{"formula": "a-InGaZnO (In:Ga:Zn = 4:1:1)", "case": "In atom (bonded to 6 O; 3.88 Å from the defect) at an O vacancy (charge +2; the missing O was bonded to 4 In; nearest metals In at 2.3 Å, In at 2.3 Å, In at 2.5 Å, In at 2.6 Å and Ga at 3.7 Å)", "xc": "r²SCAN", "remark": "not checked against measurements; a learned potential made the glass; without the cell's charged background, about 0.2 eV higher per unit of positive charge; with the core hole its sign may differ", "In 1s BE shift (initial state only) vs. mean In BE of the defect-free film [eV]": -0.17, "change in the atom's initial-state In 1s binding energy on introducing the defect [eV]": 0.09}
{"formula": "low-density amorphous InGaZnO₄ (5.53 g/cm³)", "case": "In atom (bonded to 5 O and 1 H; to 5 O without the defect; 2.15 Å from the defect) at an O vacancy holding one H (charge -1; as H on metal; the missing O was bonded to 1 In, 1 Ga and 1 Zn; nearest metals Zn at 1.8 Å, In at 2.4 Å, Ga at 2.8 Å, In at 2.9 Å and Zn at 3.0 Å)", "xc": "r²SCAN", "remark": "not checked against measurements; a learned potential made the glass; metals trap two of the electrons, and in HSE06 such forms are almost never as stable as charge +1; includes a lasting rearrangement of the glass; without the cell's charged background, about 0.2 eV higher per unit of positive charge; with the core hole its sign may differ", "In 1s BE shift (initial state only) vs. mean In BE of the defect-free film [eV]": 0.21, "change in the atom's initial-state In 1s binding energy on introducing the defect [eV]": 0.15}
{"formula": "amorphous In-Ga-Zn oxide (In:Ga:Zn = 2:1:1)", "case": "In atom (bonded to 5 O; 3.53 Å from the defect) at an O vacancy (charge +2; the missing O was bonded to 2 In and 1 Zn; nearest metals In at 2.2 Å, Zn at 2.4 Å, In at 2.4 Å, In at 3.1 Å and Zn at 3.2 Å)", "xc": "r²SCAN", "remark": "not checked against measurements; a learned potential made the glass; without the cell's charged background, about 0.2 eV higher per unit of positive charge; with the core hole its sign may differ", "In 1s BE shift (initial state only) vs. mean In BE of the defect-free film [eV]": 0.05, "change in the atom's initial-state In 1s binding energy on introducing the defect [eV]": -0.22}
{"formula": "amorphous In-Ga oxide (In:Ga = 3:1)", "case": "In atom (bonded to 6 O; 2.93 Å from the defect) at interstitial H (charge +1; as a hydroxyl; nearest metals In at 2.4 Å, Ga at 2.6 Å, In at 2.7 Å, In at 2.9 Å and Ga at 3.2 Å)", "xc": "r²SCAN", "remark": "not checked against measurements; a learned potential made the glass; without the cell's charged background, about 0.2 eV higher per unit of positive charge; with the core hole its sign may differ", "In 1s BE shift (initial state only) vs. mean In BE of the defect-free film [eV]": 0.09, "change in the atom's initial-state In 1s binding energy on introducing the defect [eV]": 0.05}
{"formula": "non-crystalline In₂O₃", "case": "In atom (bonded to 5 O; 3.59 Å from the defect) at an O vacancy (charge +2; the missing O was bonded to 4 In; nearest metals In at 2.2 Å, In at 2.3 Å, In at 2.3 Å, In at 2.7 Å and In at 3.6 Å)", "xc": "r²SCAN", "remark": "not checked against measurements; a learned potential made the glass; includes a lasting rearrangement of the glass; without the cell's charged background, about 0.2 eV higher per unit of positive charge; with the core hole its sign may differ", "In 1s BE shift (initial state only) vs. mean In BE of the defect-free film [eV]": -0.26, "change in the atom's initial-state In 1s binding energy on introducing the defect [eV]": -0.29}
{"formula": "a-InGaZnO (In:Ga:Zn = 4:2:3)", "case": "In atom (bonded to 5 O; 3.88 Å from the defect) at an O vacancy holding one H (charge -1; as H on metal; the missing O was bonded to 1 In, 1 Ga and 1 Zn; nearest metals Ga at 1.4 Å, In at 1.8 Å, Zn at 2.2 Å, In at 3.2 Å and Zn at 3.3 Å)", "xc": "r²SCAN", "remark": "not checked against measurements; a learned potential made the glass; it may ionize in a larger cell; metals trap two of the electrons, and in HSE06 such forms are almost never as stable as charge +1; without the cell's charged background, about 0.2 eV higher per unit of positive charge; with the core hole its sign may differ", "In 1s BE shift (initial state only) vs. mean In BE of the defect-free film [eV]": 0.17, "change in the atom's initial-state In 1s binding energy on introducing the defect [eV]": -0.01}
{"formula": "a-InGaZnO (In:Ga:Zn = 2:3:1)", "case": "In atom (with a share of the trapped electrons; neighbours O at 2.07, 2.14, 2.16 and 2.21 Å; nearest metal Ga at 2.68 Å; 2.1 Å from the defect) at an O vacancy holding one H (charge -1; as H on metal; the missing O was bonded to 1 In and 2 Ga; nearest metals Ga at 1.8 Å, Ga at 1.8 Å, In at 2.1 Å, Ga at 3.6 Å and Ga at 3.6 Å)", "xc": "r²SCAN", "remark": "not checked against measurements; a learned potential made the glass; it may ionize in a larger cell; metals trap two of the electrons, and in HSE06 such forms are almost never as stable as charge +1; without the cell's charged background, about 0.2 eV higher per unit of positive charge; with the core hole its sign may differ", "In 1s BE shift (initial state only) vs. mean In BE of the defect-free film [eV]": -0.11, "change in the atom's initial-state In 1s binding energy on introducing the defect [eV]": 0.20}
{"formula": "amorphous In-Ga-O with In:Ga = 1:1", "case": "In atom (bonded to 5 O and 1 H; to 6 O without the defect; 2.13 Å from the defect) at an O vacancy holding one H (charge +1; as H on metal; the missing O was bonded to 1 In and 2 Ga; nearest metals Ga at 1.8 Å, Ga at 2.2 Å, In at 2.5 Å, Ga at 2.8 Å and In at 3.6 Å)", "xc": "r²SCAN", "remark": "not checked against measurements; a learned potential made the glass; without the cell's charged background, about 0.2 eV higher per unit of positive charge; with the core hole its sign may differ", "In 1s BE shift (initial state only) vs. mean In BE of the defect-free film [eV]": 0.40, "change in the atom's initial-state In 1s binding energy on introducing the defect [eV]": 0.08}
{"formula": "a-InGaZnO (In:Ga:Zn = 3:1:2)", "case": "In atom (bonded to 5 O; 2.87 Å from the defect) at an O vacancy holding two H (charge +2; as one H on metal and a hydroxyl; the missing O was bonded to 1 In, 1 Ga and 2 Zn; nearest metals Zn at 1.7 Å, Ga at 2.0 Å, Zn at 2.1 Å, In at 3.0 Å and Ga at 3.4 Å)", "xc": "r²SCAN", "remark": "not checked against measurements; a learned potential made the glass; includes a lasting rearrangement of the glass; without the cell's charged background, about 0.2 eV higher per unit of positive charge; with the core hole its sign may differ", "In 1s BE shift (initial state only) vs. mean In BE of the defect-free film [eV]": 0.27, "change in the atom's initial-state In 1s binding energy on introducing the defect [eV]": 0.17}
{"formula": "amorphous In-Ga-Zn oxide (In:Ga:Zn = 3:1:1)", "case": "In atom (bonded to 5 O; 3.30 Å from the defect) at an O vacancy holding two H (charge +2; as one H on metal and a hydroxyl; the missing O was bonded to 2 In and 2 Zn; nearest metals In at 2.0 Å, Zn at 2.2 Å, In at 2.4 Å, Zn at 2.7 Å and Zn at 3.1 Å)", "xc": "r²SCAN", "remark": "not checked against measurements; a learned potential made the glass; without the cell's charged background, about 0.2 eV higher per unit of positive charge; with the core hole its sign may differ", "In 1s BE shift (initial state only) vs. mean In BE of the defect-free film [eV]": 0.47, "change in the atom's initial-state In 1s binding energy on introducing the defect [eV]": 0.11}
{"formula": "amorphous In-Ga-Zn oxide (In:Ga:Zn = 10:1:1)", "case": "In atom (bonded to 6 O; 3.17 Å from the defect) at interstitial H (charge -1; as H on metal; nearest metals In at 1.8 Å, In at 1.8 Å, In at 3.2 Å, In at 3.3 Å and In at 3.5 Å)", "xc": "r²SCAN", "remark": "not checked against measurements; a learned potential made the glass; usually not the lowest form at this charge; includes a lasting rearrangement of the glass; without the cell's charged background, about 0.2 eV higher per unit of positive charge; with the core hole its sign may differ", "In 1s BE shift (initial state only) vs. mean In BE of the defect-free film [eV]": -0.14, "change in the atom's initial-state In 1s binding energy on introducing the defect [eV]": -0.12}
{"formula": "amorphous In-Zn oxide (In:Zn = 5:1)", "case": "In atom (bonded to 6 O; 2.65 Å from the defect) at interstitial H (charge +1; as a hydroxyl; nearest metals In at 2.6 Å, In at 2.7 Å, In at 2.7 Å, In at 2.8 Å and In at 3.0 Å)", "xc": "r²SCAN", "remark": "not checked against measurements; a learned potential made the glass; without the cell's charged background, about 0.2 eV higher per unit of positive charge; with the core hole its sign may differ", "In 1s BE shift (initial state only) vs. mean In BE of the defect-free film [eV]": 0.33, "change in the atom's initial-state In 1s binding energy on introducing the defect [eV]": 0.31}